First-principles data

Al₄Pd₅Hf (#123) | r²SCAN | volume scaling exponent of the magnetic moment: 3.02 | inverse volume compressibility: 166 GPa